Computed values

[HSE06] Zr₂N₂O in I4/mmm, tetragonal: theoretical energy band gap = 2.71 eV
[AM05] silver lead sulfide (Ag₂PbS₃) in Cmc2₁, orthorhombic (remark: doubtful: the gap is so narrow that the bands may be crossed or inverted): theoretical energy band gap = 0.05 eV
[DD-r²SCANH+SOC] GaAlB3N5 in R3m: theoretical energy band gap = 4.44 eV
[HSE06] scandium oxysulphide in P3̄m1, trigonal: theoretical energy band gap = 3.25 eV